First-principles data

formula	system	theory	remark	segregation energy E$_{seg}$ relative to the slab center (negative = favorable) [eV per N]
free-standing (001) slab of monoclinic (P21/c) HfO$_2$ with 6 cation layers	2×1 cell, bare, doped with 2 N for O and 1 O vacancy per 53 Å² cell, dopants in the outermost cation layer	r2SCAN+rVV10	this method missed its lab check	-0.746
free-standing (-111) slab of monoclinic (P21/c) ZrO$_2$ with 6 cation layers	bare, doped with 2 N for O and 1 O vacancy per 44 Å² cell, dopants in the second cation layer	r2SCAN on r2SCAN+rVV10 geometries	the same calculation in r2SCAN+rVV10 missed its lab check	-0.138
vacuum-separated Hf$_{0.5}$Zr$_{0.5}$O$_2$ (100) slab containing 6 cation planes and constructed from the non-centrosymmetric orthorhombic structure (space group Pca2_1)	polar axis c, Hf and Zr in alternate planes, 1×2 cell, bare, doped with 2 N for O and 1 O vacancy per 51 Å² cell, dopants in the second cation layer at the face with the lower vacuum level before doping	one-shot HSE06 on r2SCAN+rVV10 orbitals and geometries	the same calculation in r2SCAN+rVV10 missed its lab check; the doped film is only metastable with the dopants in the middle	-0.241